DFT results

Calculations on one impact of a neutral 25 eV Kr atom on adsorbate-free Cu(111) (incidence along the surface normal, lateral distance 0.71 Å to one Cu at the top and 1.90 Å to another Cu at the top, slab temperature 0 K) with r²SCAN molecular dynamics (remark: one trajectory, not a mean) yield a kinetic energy of the reflected Kr of 1.29 eV, a share of its energy that the reflected Kr keeps of 5.2 %, an exit angle of the reflected Kr (from the normal) of 1 degrees and a scattering angle of the reflected Kr (from its incident direction) of 179 degrees.